With r2SCAN+SOC, we obtain for neutral interstitial gold in monoclinic CaPd4Au8 in C2/m (26-atom host supercell) a density of states within about 0.4 eV of the Fermi level of 0.363 states/eV per atom.
Calculations on Mg substituting for Zn (site 1 of 2) in Au8AgZn5 in I-4 (1 in 10) with HSE yield a substitution energy of -0.5 eV.
Calculations on trigonal Pd2Ag7 in P-31m with GGA-PBEsol yield a volume of 16 Å³ per atom.
Calculations on a neutral aluminum vacancy (next to 6 Al, 4 Pt and 4 Ru) in tetragonal RuRhPt2Al4 in P4mm (32-atom host supercell) with AM05 yield a density of states within about 0.4 eV of the Fermi level of 0.364 states/eV per atom.
With rVV10, we obtain for rhombohedral TiSnPtS6 in R3 a calculated band gap of 0.5 eV.
Calculations on monoclinic Sr2Pd3Au3Ga2 in C2/m with MACE-MPA-0 (machine-learned potential) yield a bulk modulus of 68 GPa.
With GGA-PBEsol, we obtain for tetragonal Al2SbP in P-4m2 a bulk modulus of 67 GPa.
Calculations on CoPd9Cu2 in P4/mmm with r2SCAN+rVV10 (remark: not the ground state) yield a density of states within about 0.4 eV of the Fermi level of 0.902 states/eV per atom, a spin polarisation near the Fermi level of -19.94 % and a largest spin moment on one atom of 2.350 μB.
With vdW-DF-cx, we obtain for a neutral H interstitial in MgGeP2O8 in C2/m (48-atom cell) (remark: doubtful) a calculated widest gap near the Fermi level of 3.186 eV.
With r2SCAN+D3(BJ), we obtain for a silicon-for-aluminum substitution (site 1 of 3) in monoclinic GaAl3N2As2 in Pm (1 in every 12 substituted) a density of states within about 0.4 eV of the Fermi level of 0.087 states/eV per atom.
Calculations on a neutral silicon vacancy (next to 1 C) in rhombohedral Si7C4Ge3 in R3 (42-atom supercell, referenced to the pure elements) with SevenNet-l3i5+D3(BJ) (machine-learned potential) yield a defect formation energy of 0.7 eV.
Calculations on triclinic GeSiC in P1 with r²SCAN yield a lattice constant a of 3.364 Å, a lattice constant b of 6.095 Å and a lattice constant c of 8.996 Å.
Calculations on orthorhombic TiSi(1 0 0) in Cmmm (film 12.6 angstroms in thickness) with r²SCAN (remark: doubtful) yield a density of states within about 0.2 eV of the Fermi level of 0.555 states/eV per atom.
With HSE06+D3(BJ), we obtain for I substituting for Te (site 3 of 4) in HfSnTe4 in P3m1 (1 in 16) (remark: doubtful: it includes the strain energy of another functional's geometry) a substitution energy of -0.4 eV.
With MGGAC, we obtain for tetragonal CsCo2P2(1 0 0) in I4/mmm (film 7.3 angstroms in thickness) a work function of 3.7 eV.
Calculations on tetragonal YCuP(1 1 0) in I41md (film 5.5 angstroms in thickness) with LDA (remark: doubtful: the gap is so narrow that the bands may be crossed or inverted) yield a calculated band gap of 0.1 eV.